Simulation summary

Calculations on orthorhombic SrAg4Ge2 (strontium silver germanide) (space group Cmmm, orthorhombic) with r²SCAN yield a CIE 1976 lightness of 78, a CIELAB a* of -1, a yellowness (b*) of 2 and a chroma C* of 2.
With r²SCAN, we obtain for monoclinic Pd2Au3Bi4 intermetallic (space group C2/m, monoclinic) a CIE 1976 lightness of 81, a CIELAB a* of -1, a yellowness (b*) of 3 and a chroma C* of 3.
Calculations on monoclinic AgGe3Te4 (space group Pm, monoclinic) with r²SCAN+rVV10 yield a CIE 1976 lightness of 83, a CIELAB a* of 2, a yellowness (b*) of -3 and a chroma C* of 3.
With r²SCAN, we obtain for tetragonal La2IrPdAu intermetallic (space group P4/nmm, tetragonal) a CIE 1976 lightness of 77, a CIELAB a* of 1, a yellowness (b*) of 0.00 and a chroma C* of 1.
With r²SCAN, we obtain for cubic W6AlGe (tungsten aluminum germanide) (space group Pm-3, cubic) a CIE 1976 lightness of 80, a CIELAB a* of -2, a yellowness (b*) of 1 and a chroma C* of 3.
With r²SCAN, we obtain for tetragonal CuOPY (space group P4/nmm, tetragonal) a CIE 1976 lightness of 55, a CIELAB a* of -6, a yellowness (b*) of 3 and a chroma C* of 7.
Calculations on CaSb2P (space group P4mm) with r²SCAN+rVV10 yield a CIE 1976 lightness of 69, a CIELAB a* of -3, a yellowness (b*) of -6 and a chroma C* of 6.
Calculations on cubic CoSn2 intermetallic (space group Fm-3m, cubic) with r²SCAN yield a CIE 1976 lightness of 80, a CIELAB a* of -7, a yellowness (b*) of 14 and a chroma C* of 16.
Calculations on cubic BaPt4Bi12 intermetallic (space group Im-3, cubic) with r²SCAN+rVV10 yield a CIE 1976 lightness of 82, a CIELAB a* of 1, a yellowness (b*) of 3 and a chroma C* of 3.
With r²SCAN, we obtain for YAl (space group Cmcm) a CIE 1976 lightness of 72, a CIELAB a* of 2, a yellowness (b*) of 3 and a chroma C* of 4.
Calculations on tetragonal Mg2Au2Sn intermetallic (space group P4/mbm, tetragonal) with r²SCAN yield a CIE 1976 lightness of 90, a CIELAB a* of -1, a yellowness (b*) of 0.00 and a chroma C* of 1.
With r²SCAN, we obtain for cubic La6Mg23Ge (lanthanum magnesium germanide) (space group Fm-3m, cubic) a CIE 1976 lightness of 86, a CIELAB a* of 0.00, a yellowness (b*) of 4 and a chroma C* of 4.
With r²SCAN, we obtain for tetragonal ZnGaSn intermetallic (space group I4mm, tetragonal) a CIE 1976 lightness of 96, a CIELAB a* of 0.00, a yellowness (b*) of 0.00 and a chroma C* of 1.
With r²SCAN, we obtain for tetragonal Sr2RhZn3Ga4 intermetallic (space group P-4m2, tetragonal) a CIE 1976 lightness of 83, a CIELAB a* of 5, a yellowness (b*) of 10 and a chroma C* of 11.
Calculations on La2Pt4GaSb3 (space group P-4m2) with r²SCAN yield a CIE 1976 lightness of 74, a CIELAB a* of 0.00, a yellowness (b*) of 3 and a chroma C* of 3.
Calculations on MgAu2Zn (space group P63/mmc) with r²SCAN yield a CIE 1976 lightness of 84, a CIELAB a* of 2, a yellowness (b*) of -1 and a chroma C* of 2.
Calculations on hexagonal Nb3Ir2In3 intermetallic (space group P-62m, hexagonal) with r²SCAN yield a CIE 1976 lightness of 78, a CIELAB a* of -2, a yellowness (b*) of 2 and a chroma C* of 3.
With r²SCAN, we obtain for AgGaSn (space group P4/nmm) a CIE 1976 lightness of 92, a CIELAB a* of -1, a yellowness (b*) of 0.00 and a chroma C* of 1.
Calculations on La2Rh4AuAs3 (space group P-4m2) with r²SCAN yield a CIE 1976 lightness of 75, a CIELAB a* of 1, a yellowness (b*) of 0.00 and a chroma C* of 1.
With r²SCAN, we obtain for tetragonal B2C2Ni2ScY (space group P4mm, tetragonal) a CIE 1976 lightness of 75, a CIELAB a* of 2, a yellowness (b*) of 1 and a chroma C* of 2.
Calculations on tetragonal AsLaORu (space group P4/nmm, tetragonal) with r²SCAN yield a CIE 1976 lightness of 72, a CIELAB a* of 5, a yellowness (b*) of 9 and a chroma C* of 10.
With r²SCAN+rVV10, we obtain for orthorhombic InSn4Te5 (indium tin telluride) (space group Immm, orthorhombic) a CIE 1976 lightness of 88, a CIELAB a* of 4, a yellowness (b*) of 3 and a chroma C* of 5.
With r²SCAN+rVV10, we obtain for tetragonal LaCoB (lanthanum cobalt boride) (space group P4/nmm, tetragonal) a CIE 1976 lightness of 76, a CIELAB a* of -6, a yellowness (b*) of 8 and a chroma C* of 10.
With r²SCAN, we obtain for Ca2Co2Rh3B4 (space group Fmmm) a CIE 1976 lightness of 76, a CIELAB a* of 1, a yellowness (b*) of 3 and a chroma C* of 3.
With r²SCAN, we obtain for orthorhombic YAu2In3 intermetallic (space group Pmc21, orthorhombic) a CIE 1976 lightness of 86, a CIELAB a* of 0.00, a yellowness (b*) of 1 and a chroma C* of 1.
With r²SCAN, we obtain for hexagonal U2Ga3Al intermetallic (space group P63/mmc, hexagonal) a CIE 1976 lightness of 81, a CIELAB a* of -2, a yellowness (b*) of 4 and a chroma C* of 4.
Calculations on tetragonal Ta2Cu intermetallic (space group I4/mmm, tetragonal) with r²SCAN yield a CIE 1976 lightness of 78, a CIELAB a* of 3, a yellowness (b*) of -1 and a chroma C* of 3.
Calculations on tetragonal Mg3Ag12Al intermetallic (space group P4/mmm, tetragonal) with r²SCAN yield a CIE 1976 lightness of 91, a CIELAB a* of 9, a yellowness (b*) of 20 and a chroma C* of 22.
With r²SCAN, we obtain for orthorhombic NbPtZn intermetallic (space group Immm, orthorhombic) a CIE 1976 lightness of 82, a CIELAB a* of 1, a yellowness (b*) of 3 and a chroma C* of 3.
Calculations on monoclinic Pd8AuGa2 intermetallic (space group C2/m, monoclinic) with r²SCAN yield a CIE 1976 lightness of 82, a CIELAB a* of 1, a yellowness (b*) of 5 and a chroma C* of 5.
Calculations on orthorhombic YbIrGe (ytterbium iridium germanide) (space group Pnma, orthorhombic) with r²SCAN yield a CIE 1976 lightness of 72, a CIELAB a* of 3, a yellowness (b*) of 2 and a chroma C* of 4.
With r²SCAN, we obtain for tetragonal HfZrPd4Zn2 intermetallic (space group P4/mmm, tetragonal) a CIE 1976 lightness of 65, a CIELAB a* of 3, a yellowness (b*) of -3 and a chroma C* of 4.